Sn$_{2}$TiTe$_{5}$Se (Cm) by mBEEF (remark: doubtful: it includes the strain energy of another functional's geometry) -> mixing energy relative to Sn$_{2}$TiSe$_{6}$ and Sn$_{2}$TiTe$_{6}$ in the P$\bar{3}$1m structure 0.442 meV per atom